Simulation summary

| crystal | space group | system | theory | remark | result |
|---|---|---|---|---|---|
| Sr2CuInO3S | P4/nmm | - | r²SCAN + spin-orbit coupling | The undoped crystal's own electrons and holes change the coefficient by 10 μV/K or more up to 10¹⁸ per cm³ at 900 K, and the second set's often at heavier doping and lower temperature too. Those values hang on the gap, and on giving electrons and holes the same relaxation time. r2SCAN usually makes a gap too narrow. HSE06 gives these bands a gap of 2.00 eV | intrinsic Seebeck coefficient along the a axis at 600 K -628 μV/K; intrinsic Seebeck coefficient along the a axis at 900 K -436 μV/K; intrinsic Seebeck coefficient along the c axis at 600 K -1039 μV/K; intrinsic Seebeck coefficient along the c axis at 900 K -701 μV/K |
| BaSiTeO6 | P-31c | at 300 K | r2SCAN meta-GGA | - | phonon frequency at which cumulative κ_lat reaches 50% of the total 79 cm-1; phonon frequency at which cumulative κ_lat reaches 90% of the total 214 cm-1 |
| AgBi2RhO6 | R3 | holes in the valence band | r²SCAN + spin-orbit coupling | The undoped crystal's own electrons and holes change the coefficient by 10 μV/K or more up to 10¹⁹ per cm³ at 300 K, up to 10²⁰ at 600 K and up to 10²¹ at 900 K, and the second set's often at heavier doping and lower temperature too. Those values, of which some even have their sign reversed, hang on the gap, and on giving electrons and holes the same relaxation time. r2SCAN usually makes a gap too narrow. HSE06 gives these bands a gap of 0.86 eV | maximum PF/τ at 300 K 19 ×10¹⁰ W/(m K² s); maximum PF/τ at 600 K 31 ×10¹⁰ W/(m K² s); maximum PF/τ at 900 K 24 ×10¹⁰ W/(m K² s) |
| ordered CuAlTe0.5Se1.5 | C2 | at 600 K | r2SCAN meta-GGA | - | κ_lat 2.6 W m-1 K-1; lattice thermal conductivity without isotope scattering 2.6 W m-1 K-1; polycrystalline lattice thermal conductivity (100 nm grain size) 1.5 W m-1 K-1; thermal diffusivity of the lattice 1.4 mm²/s; ρc_v 1.77 MJ/(m³ K); heat-capacity-weighted anharmonic linewidth-to-frequency ratio in percent 4.6 |
| La3Si6N11 | P4bm | - | r2SCAN meta-GGA | signs depend on the cell's orientation | SHG coefficient d31 3.91 pm/V; SHG coefficient d33 -1.63 pm/V |
| CoRh2TiO6 | R3 | - | r²SCAN+U and HSE06 | - | wavenumber of the most intense infrared band 525 cm-1; intensity of the strongest IR band 1556 km/mol; total IR intensity 7666 km/mol; highest polar LO phonon frequency 697 cm-1 |
| Sr6MgRu2O12 | C2/m | - | r2SCAN meta-GGA | - | NN Ru–O separation 1.88 Å; NN Mg–O separation 2.01 Å; NN Sr–O separation 2.39 Å |
| BaGd2Te4 | Pnma | at 600 K | r²SCAN+rVV10 | - | frequency below which phonons contribute 50% of κL in 100 nm grains 34 cm-1; frequency below which phonons contribute 90% of κL in 100 nm grains 86 cm-1 |